Calculated properties

H_i in amorphous InGaZnO4, charge: +1, species: hydroxyl, metal neighbors of O: Zn 1.94 Å, In 2.14 Å, Zn 2.14 Å, H to next O: 1.79 Å; r2SCAN (remark: a learned potential made the glass; this method's wavenumbers just missed their lab check); harmonic O-H stretching frequency 3304 cm⁻¹; O-H bond length 0.986 Å; net atomic charge of H from Bader analysis 0.61 e